Calculated properties

Calculations on SrMgZn2H7F (Amm2) with HSE06 yield a mean distance from H to its 2 nearest neighbours of 1.890 Å.